r2SCAN gives Eu₅O₁₀Se₂Br₃ (C2/m, #12) a net moment of 1.5 μB per atom. r2SCAN predicts that Zr2Ti2BiAs (I4mm) has a net moment of 0.0 μB per atom. r²SCAN+U predicts that CoMgNa₂F₇ (Imma, #74) has a net moment of 0.0 μB per atom. r²SCAN+rVV10 gives SnNpLi₂Br₈ (P-1, #2) a net moment of 0.2 μB per atom. r²SCAN+U gives FeN₂H₆PO₄ (Pnma, #62) a net moment of 0.0 μB per atom. r2SCAN predicts that Co₉Nb₂Ta (R-3m, #166) has a net moment of 0.5 μB per atom. r2SCAN predicts that Zn₂Ni₉Co (P4/mmm, #123) has a net moment of 0.6 μB per atom. r²SCAN+rVV10 predicts that CrMo2Te6 (C2/m) has a net moment of 0.0 μB per atom. r²SCAN+rVV10 gives Pa6CCl15 (I4mm) a net moment of 0.1 μB per atom. r2SCAN predicts that Mg₄Sc (I4/m, #87) has a net moment of 0.1 μB per atom. r2SCAN predicts that Ac2UNpO8 (P-1) has a net moment of 0.2 μB per atom. r2SCAN predicts that Ta4CoZn (P4/mcc) has a net moment of 0.0 μB per atom. r2SCAN gives Ga₂ZnFe₅ (I4/mmm, #139) a net moment of 1.6 μB per atom. r²SCAN+U gives CoLuRbO₃ (Cmcm, #63) a net moment of 0.0 μB per atom. r2SCAN predicts that TiScGe (P4/nmm, #129) has a net moment of 0.0 μB per atom. r2SCAN predicts that Ga₂MnV₃C₂ (P3m1, #156) has a net moment of 0.4 μB per atom. r2SCAN gives Fe₂Y₃ (P4/mbm, #127) a net moment of 0.6 μB per atom. r²SCAN+U gives LaZn3Ti4O12 (Im-3) a net moment of 0.1 μB per atom. r²SCAN+rVV10 predicts that AgBrF₅ (P-1, #2) has a net moment of 0.0 μB per atom. r2SCAN predicts that Ti₅RhS₁₀ (P-1, #2) has a net moment of 0.0 μB per atom. r2SCAN gives FeIr4ZnGa2 (P4/mmm) a net moment of 0.6 μB per atom. r2SCAN gives Mn₂La₅B₆ (R-3m, #166) a net moment of 0.0 μB per atom. r2SCAN predicts that Rh₄Mn₃Si (I4/mmm, #139) has a net moment of 1.7 μB per atom. r²SCAN+U+rVV10 predicts that PdCu₂AgCl₆ (P-1, #2) has a net moment of 0.1 μB per atom.